crystal & symmetry & case & functional & remark & defect concentration for a 10% reduction in lattice thermal conductivity at 300 K [cm^-3] & defect concentration for a 50% reduction in lattice thermal conductivity at 300 K [cm^-3] \\
\hline
rutile O$_{2}$Sn & No. 136 & interstitial Cu (Cu$_\text{i}$), defect charge +2, spin moment 1 μ$_{B}$, scattering by free carriers excluded, direction-averaged & r2SCAN + T-matrix and Boltzmann transport & this method missed its lab check on dopants that give free carriers; the defect's scattering is probably a little low; leaves out scattering by the defect's spin or reorientation & 1.5e+19 & 2e+20 \\
Ge-I & - & substitutional Nb (Nb$_\text{Ge}$), charge state +1, Nb relaxed off-center, resembling an interstitial–vacancy pair, free-carrier scattering neglected & r2SCAN + T-matrix and Boltzmann transport & this method missed its lab check on dopants that give free carriers; rough, as its electronic state depends on the k-points & 5.7e+18 & 9e+19 \\
rutile GeO$_{2}$ & No. 136 & interstitial Al (Al$_\text{i}$), q = +3, without phonon-carrier scattering, orientational average & PBEsol (partly with r2SCAN force constants) + T-matrix and Boltzmann transport & the same calculation in r2SCAN missed its lab check on dopants that give free carriers; the defect's scattering is probably a little low & 1.3e+19 & 1.9e+20 \\
zincblende GeSi & No. 216 & interstitial Cr (Cr$_\text{i}$), modeled as ordered, net defect charge +1 e, N↑ − N↓ = 5, scattering by free carriers omitted & r2SCAN + T-matrix and Boltzmann transport & this method missed its lab check on dopants that give free carriers; leaves out scattering by the defect's spin or reorientation; the real, disordered material conducts heat much less well & 5.6e+18 & 8.6e+19 \\
β-Ga$_{2}$O$_{3}$ & - & substitutional Bi impurity at the Ga site (Bi$_\text{Ga}$), neutral defect on the octahedrally coordinated Ga site, orientation-averaged & PBEsol (partly with r2SCAN force constants) + T-matrix and Boltzmann transport & the same calculation in r2SCAN missed its lab check & 1.3e+19 & 2.5e+20 \\
cubic SeZn & - & substitutional N impurity at the Se site (N$_\text{Se}$), charge state -1, free-carrier scattering neglected & PBEsol (partly with r2SCAN force constants) + T-matrix and Boltzmann transport & the same calculation in r2SCAN missed its lab check on dopants that give free carriers; the defect's scattering is probably a little low & 4.4e+19 & 7.4e+20 \\
3C-SiC & F-43m & F on C's site, charge +2, 1 unpaired electron, no free-carrier scattering & PBEsol (partly with r2SCAN force constants) + T-matrix and Boltzmann transport & the same calculation in r2SCAN missed its lab check on dopants that give free carriers; the defect's scattering is probably a little low; leaves out scattering by the defect's spin or reorientation; may not be converged in the phonon mesh; from a small supercell, whose images affect the defect strongly; rough, as an atom is too loosely held to be harmonic & 3.6e+18 & 5.3e+19 \\
beta-Si3N4 & P63/m & Ir on Si's site, charge +1, no free-carrier scattering, averaged over directions & PBEsol (partly with r2SCAN force constants) + T-matrix and Boltzmann transport & the same calculation in r2SCAN missed its lab check on dopants that give free carriers; the defect's scattering is probably a little low; this method makes the pure crystal's conductivity far too high; a defect's relative effect may be much too large & 1.5e+18 & 2.7e+19 \\